Calculated properties

When Mn5Si3-type Zr5Si3 (P63/mcm) is calculated with r2SCAN meta-GGA, the lowest plasma frequency of any direction is 2.42 eV, the highest plasma frequency of any direction is 3.38 eV, the plasma frequency along a is 2.42 eV, the plasma frequency along b is 2.42 eV, the plasma frequency along c is 3.38 eV and the root-mean-square Fermi velocity is 3.98 10⁵ m/s.

When Fe$_2$B$_7$ (C2/m, monoclinic) is calculated with r2SCAN meta-GGA, the lowest plasma frequency of any direction is 1.12 eV, the highest plasma frequency of any direction is 2.49 eV, the root-mean-square Fermi velocity is 2.80 10⁵ m/s, the resistivity times mean free path is 37.8 10⁻¹⁶ Ω m², the resistivity times mean free path, along the best axis is 25.2 10⁻¹⁶ Ω m² and the resistivity times mean free path, along the worst axis is 109.3 10⁻¹⁶ Ω m².

We ran r2SCAN meta-GGA on GaAuHg$_2$O$_4$ (P2/m, monoclinic) and found that its lowest plasma frequency of any direction is 0.46 eV, its highest plasma frequency of any direction is 1.22 eV, its root-mean-square Fermi velocity is 2.76 10⁵ m/s, its resistivity times mean free path is 182.0 10⁻¹⁶ Ω m², its resistivity times mean free path, along the best axis is 101.4 10⁻¹⁶ Ω m² and its resistivity times mean free path, along the worst axis is 622.7 10⁻¹⁶ Ω m².

When TcZr$_2$H$_6$ (I4/mmm, tetragonal) is calculated with r2SCAN meta-GGA, the lowest plasma frequency of any direction is 2.64 eV, the highest plasma frequency of any direction is 3.83 eV, the root-mean-square Fermi velocity is 3.96 10⁵ m/s, the resistivity times mean free path is 18.9 10⁻¹⁶ Ω m², the resistivity times mean free path, along the best axis is 16.7 10⁻¹⁶ Ω m² and the resistivity times mean free path, along the worst axis is 25.7 10⁻¹⁶ Ω m².

When LuCoZnGa4 (P4/mmm) is calculated with r2SCAN meta-GGA, the lowest plasma frequency of any direction is 3.84 eV, the highest plasma frequency of any direction is 5.21 eV, the root-mean-square Fermi velocity is 6.64 10⁵ m/s, the resistivity times mean free path is 14.7 10⁻¹⁶ Ω m², the resistivity times mean free path, along the best axis is 12.4 10⁻¹⁶ Ω m² and the resistivity times mean free path, along the worst axis is 23.1 10⁻¹⁶ Ω m².

We ran r2SCAN meta-GGA on Zr3Nb2GaAl3 (P63/mcm) and found that its lowest plasma frequency of any direction is 2.12 eV, its highest plasma frequency of any direction is 3.29 eV, its root-mean-square Fermi velocity is 2.52 10⁵ m/s, its resistivity times mean free path is 21.1 10⁻¹⁶ Ω m², its resistivity times mean free path, along the best axis is 14.0 10⁻¹⁶ Ω m² and its resistivity times mean free path, along the worst axis is 28.4 10⁻¹⁶ Ω m².

When NaCu3Co4O12 (Im-3) is calculated with r2SCAN meta-GGA, the lowest plasma frequency of any direction is 1.60 eV, the highest plasma frequency of any direction is 1.60 eV, the root-mean-square Fermi velocity is 1.24 10⁵ m/s, the resistivity times mean free path is 26.8 10⁻¹⁶ Ω m², the resistivity times mean free path, along the best axis is 26.8 10⁻¹⁶ Ω m² and the resistivity times mean free path, along the worst axis is 26.8 10⁻¹⁶ Ω m².

We ran r2SCAN+rVV10 on ThCCl (C2/m, monoclinic) and found that its lowest plasma frequency of any direction is 0.18 eV, its highest plasma frequency of any direction is 3.99 eV, its root-mean-square Fermi velocity is 4.47 10⁵ m/s, its resistivity times mean free path is 25.6 10⁻¹⁶ Ω m², its resistivity times mean free path, along the best axis is 13.8 10⁻¹⁶ Ω m² and its spin polarisation of the current, negative for the minority spin is 0.0 %.

We ran r2SCAN meta-GGA on In$_4$Sr (C2/m, monoclinic) and found that its lowest plasma frequency of any direction is 2.36 eV, its highest plasma frequency of any direction is 4.05 eV, its root-mean-square Fermi velocity is 8.23 10⁵ m/s, its resistivity times mean free path is 44.8 10⁻¹⁶ Ω m², its resistivity times mean free path, along the best axis is 29.1 10⁻¹⁶ Ω m² and its resistivity times mean free path, along the worst axis is 67.8 10⁻¹⁶ Ω m².

We ran r2SCAN meta-GGA on NiCo (R$\bar{3}$m, rhombohedral) and found that its lowest plasma frequency of any direction is 6.76 eV, its highest plasma frequency of any direction is 7.89 eV, its root-mean-square Fermi velocity is 4.80 10⁵ m/s, its resistivity times mean free path is 5.1 10⁻¹⁶ Ω m², its resistivity times mean free path, along the best axis is 4.4 10⁻¹⁶ Ω m² and its resistivity times mean free path, along the worst axis is 7.4 10⁻¹⁶ Ω m².

When GaAuZn$_2$O$_4$ (R3m, rhombohedral) is calculated with r2SCAN meta-GGA, the lowest plasma frequency of any direction is 0.55 eV, the highest plasma frequency of any direction is 2.38 eV, the root-mean-square Fermi velocity is 2.52 10⁵ m/s, the resistivity times mean free path is 44.5 10⁻¹⁶ Ω m², the resistivity times mean free path, along the best axis is 30.2 10⁻¹⁶ Ω m² and the resistivity times mean free path, along the worst axis is 860.2 10⁻¹⁶ Ω m².

When PtYGe (Pnma, orthorhombic) is calculated with r2SCAN meta-GGA, the lowest plasma frequency of any direction is 3.41 eV, the highest plasma frequency of any direction is 4.88 eV, the root-mean-square Fermi velocity is 5.53 10⁵ m/s, the resistivity times mean free path is 18.0 10⁻¹⁶ Ω m², the resistivity times mean free path, along the best axis is 11.9 10⁻¹⁶ Ω m² and the resistivity times mean free path, along the worst axis is 26.8 10⁻¹⁶ Ω m².